First-principles data

## a-InGaO (In:Ga = 1:1), O atom (bonded to 2 In and 1 Ga; 2.85 Å from the defect) at an O vacancy (charge +2; the missing O was bonded to 2 In and 1 Ga; nearest metals In at 2.1 Å, In at 2.7 Å, Ga at 3.0 Å, Ga at 3.1 Å and Ga at 3.2 Å)
DFT (r2SCAN) results
remark: such values missed their lab check; a learned potential made the glass; includes a lasting rearrangement of the glass
¹⁷O quadrupole coupling C_Q (eQV_zz/h): 5.87 MHz
η (EFG): 0.30

## a-InGaZnO (In:Ga:Zn = 4:2:3), O atom (bonded to 3 In and 1 Zn; 3.07 Å from the defect) at an O vacancy (charge 0; the missing O was bonded to 4 In; nearest metals In at 2.2 Å, In at 2.2 Å, In at 2.4 Å, In at 2.4 Å and In at 3.1 Å)
LAK on r2SCAN geometries results
remark: such values missed their lab check; a learned potential made the glass
¹⁷O quadrupole coupling C_Q (eQV_zz/h): 2.14 MHz

## amorphous form of InGaZnO4, O atom (neighbours Zn at 1.91 Å (which has 4 O), Zn at 2.06 Å (5 O), In at 2.15 Å (5 O), In at 2.35 Å (6 O); 1.79 Å from the defect) at an O vacancy (charge +2; the missing O was bonded to 1 In, 1 Ga and 1 Zn; nearest metals In at 2.1 Å, Ga at 2.3 Å, Zn at 2.4 Å, In at 3.0 Å and In at 3.4 Å)
HSE06 on r2SCAN geometries results
remark: such values missed their lab check; a learned potential made the glass
¹⁷O quadrupole coupling C_Q (eQV_zz/h): 2.55 MHz
η (EFG): 0.73

## a-InGaZnO (In:Ga:Zn = 1:1:2), O atom (bonded to 1 In and 3 Zn; 3.15 Å from the defect) at an O vacancy (charge 0; the missing O was bonded to 1 Ga and 3 Zn; nearest metals Ga at 1.4 Å, Zn at 1.7 Å, Zn at 2.0 Å, Zn at 2.2 Å and In at 2.9 Å)
DFT (r2SCAN) results
remark: such values missed their lab check; a learned potential made the glass
¹⁷O quadrupole coupling C_Q (eQV_zz/h): 2.08 MHz
η (EFG): 0.86

## amorphous In-Ga-Zn oxide (In:Ga:Zn = 2:1:1), O atom (neighbours Ga at 1.80 Å (which has 4 O), Zn at 1.91 Å (4 O), In at 2.19 Å (5 O); 2.47 Å from the defect) at interstitial H (charge -1; as H on metal; nearest metals In at 1.8 Å, Zn at 2.0 Å, In at 2.8 Å, In at 2.9 Å and Ga at 2.9 Å)
LAK on r2SCAN geometries results
remark: such values missed their lab check; a learned potential made the glass; usually not the lowest form at this charge
¹⁷O quadrupole coupling C_Q (eQV_zz/h): 4.01 MHz
η (EFG): 0.33

## a-InGaZnO (In:Ga:Zn = 3:1:1), O atom (bonded to 2 In and 1 Ga; 3.28 Å from the defect) at an O vacancy holding one H (charge -1; as H on metal; the missing O was bonded to 2 In and 2 Zn; nearest metals Ga at 1.6 Å, In at 1.6 Å, Zn at 2.1 Å, Ga at 3.2 Å and Zn at 3.4 Å)
HSE06 on r2SCAN geometries results
remark: such values missed their lab check; a learned potential made the glass; it may ionize in a larger cell; metals trap two of the electrons, and in HSE06 such forms are almost never as stable as charge +1
¹⁷O quadrupole coupling C_Q (eQV_zz/h): 2.27 MHz

## a-InGaZnO (In:Ga:Zn = 2:1:3), O atom (bonded to 3 In and 1 Zn; 3.68 Å from the defect) at an O vacancy holding one H (charge +1; as H on metal; the missing O was bonded to 1 In, 2 Ga and 1 Zn; nearest metals Ga at 1.8 Å, Zn at 2.0 Å, Ga at 2.3 Å, In at 2.6 Å and In at 3.3 Å)
DFT (r2SCAN) results
remark: such values missed their lab check; a learned potential made the glass
¹⁷O quadrupole coupling C_Q (eQV_zz/h): 2.86 MHz
η (EFG): 0.28

## amorphous In-Ga-Zn oxide (In:Ga:Zn = 1:3:6), O atom (bonded to 1 In and 3 Zn; 3.41 Å from the defect) at an O vacancy holding one H (charge +1; as H on metal; the missing O was bonded to 2 Ga and 2 Zn; nearest metals Ga at 1.9 Å, Zn at 2.1 Å, Zn at 2.5 Å, Ga at 3.0 Å and Zn at 3.1 Å)
DFT (r2SCAN) results
remark: such values missed their lab check; a learned potential made the glass; the sign means little, as η is near 1
¹⁷O quadrupole coupling C_Q (eQV_zz/h): 2.61 MHz
η (EFG): 0.91